Simulation summary

freestanding (001)-oriented Hf0.5Zr0.5O2 thin film 6 cation layers thick, cut from the ferroelectric orthorhombic Pca2_1 phase, polar axis c, Hf and Zr in alternate planes, with 2 × (O replaced by NH) on each face per 26 Å² cell, faces named by its polarization as cut | r2SCAN+rVV10 (remark: not checked against measurements; the film left that phase as it relaxed, and what it became depends on the search) | Δd_1,2/d_bulk (cation layers counted from the positive-polarization face): -0.8 % | Δd_5,6/d_bulk (cation layers counted from the positive-polarization face): -0.9 %
α-Al2O3 (space group R-3c, no. 167), Ge_{Al}-Hf_{Al} complex, most stable configuration of each charge state | DFT (r2SCAN) (remark: the supercell may bias an open shell's anisotropy; not checked against measurements) | lowest diagonal component of the elastic dipole tensor in its principal axes, for charge state -1 and a Fermi level at the valence band edge (positive if it swells the crystal): 18.4 eV | median eigenvalue of Pij for q = -1 and EF = Ev (positive = lattice expansion): 47.5 eV | largest eigenvalue of the defect force-dipole tensor at charge -1, with the Fermi level at the valence band edge (positive when the defect expands the lattice): 47.5 eV
free-standing ZrO2 slab (parent phase: monoclinic P21/c, orientation: (-111), cation layers: 6), 2 Zr of the second cation layer replaced by Nd, with 1 O vacancy, per 44 Å² cell, no adsorbates | r2SCAN on r2SCAN+rVV10 geometries (remark: the same calculation in r2SCAN+rVV10 missed its lab check; includes a move of the O vacancy to the surface) | segregation energy from the film center, negative if favorable: -0.416 eV per Nd
Σ3 (112)[1-10] symmetric tilt CSL boundary in CsCl-type IrAl with Ir substituted by S, solute swapped for an Ir atom 0.8 Å from the plane of the boundary, one per 0.88 nm² of boundary area | DFT (r2SCAN) (remark: not checked against measurements) | energy change on moving the solute from a substitutional site in bulk IrAl to the segregation site: -1.17 eV
α-cristobalite SiO2(101) with 4.9 single silanols per nm², band of the Mo-N stretch of NH2 bonded to Mo (mixed with the motion of the slab's own bonds; one mode per cell) at the reacting site after the step O-MoOCl3* + NH3 → O-MoOCl2(NH2)* + HCl (earlier: MoOCl4 binds at O-H and loses Cl as HCl), 1.6 nm² cell | DFT (PBEsol) (remark: such values missed their lab check in r2SCAN+rVV10; the product may have lower forms; less sure, as it couples to atoms that were held) | ν̃_harm: 719 cm-1
clean (111) facet of Cu2O, ordered monolayer of the carboxylic acid C13H10O2 (R-COOH → RCOO* + H*, R = biphenyl-4-yl, H* on a surface anion), molecules packed at 4.84 per nm², 3 to a cell | rev-vdW-DF2 (remark: this kind of calculation missed its lab check; such tilts were far too large; a non-stoichiometric surface may be more stable; not every molecule is bonded to the surface; protons moved, so the layer isn't quite the equation's product; includes a rearrangement of the surface) | mean tilt angle θ of the tails relative to the surface normal: 17.7 degrees
monoclinic HfO2 (space group P21/c), interstitial Ir, charge +2, spin 1/2, about Ci symmetry, nucleus: O with 4 Hf at 2.19 to 2.28 Å, 2.64 Å from the atom with the most spin, mean of 2 alike | r2SCAN on HSE06 geometries (remark: the sign means little, as η is near 1) | ¹⁷O quadrupolar coupling constant CQ: -1.75 MHz
balanced reaction MoO2Br2(g) + 5/2 SiH4(g) → MoSi2(s) + 1/2 SiBr4(g) + 3 H2(g) + 2 H2O(g) | RPBE//rev-vdW-DF2 (remark: this method missed its lab check, putting depositions too far uphill) | electronic reaction energy ΔEr: -1.84 eV | reaction free energy at 200 °C with each gas at 1 bar: -2.48 eV | reaction free energy at 300 °C with each gas at 1 bar: -2.66 eV | reaction free energy at 400 °C with each gas at 1 bar: -2.85 eV